Simulation summary

formula, space group, functional, remark, result
ordered ZnTe₀.₅S₀.₅, No. 8, r2SCAN+rVV10, -, "lattice thermal conductivity along the a axis at 300 K from the Boltzmann transport equation with r2SCAN 10.22 W/m·K; b-axis lattice thermal conductivity at 300 K from the Boltzmann transport equation with r2SCAN 12.46 W/m·K; κL along c at 300 K (r2SCAN-BTE) 10.62 W/m·K; cutoff MFP giving half of the total lattice thermal conductivity at 300 K by the BTE with the r2SCAN meta-GGA 154.6 nm; lattice contribution to the thermal conductivity at 300 K (directional average, single isotope per element, r2SCAN + BTE) 11.60 W/m·K; relative weight of four-phonon processes in the scattering of heat-conducting phonons at 300 K (r2SCAN Boltzmann transport) 16.0 %"
La3B2N3, P2/m, DFT (r2SCAN), "without scattering by electrons; metallic, and in good metals electrons carry most of the heat; the lattice part leaves out scattering by electrons, so may be too high", "lattice thermal conductivity along the a axis at 300 K from the Boltzmann transport equation with r2SCAN 4.73 W/m·K; b-axis lattice thermal conductivity at 300 K from the Boltzmann transport equation with r2SCAN 5.44 W/m·K; κL along c at 300 K (r2SCAN-BTE) 4.56 W/m·K; lattice contribution to the thermal conductivity at 300 K (directional average, single isotope per element, r2SCAN + BTE) 4.89 W/m·K; largest eigenvalue of κ_lat (r2SCAN, phonon BTE, T = 300 K) 5.44 W/m·K"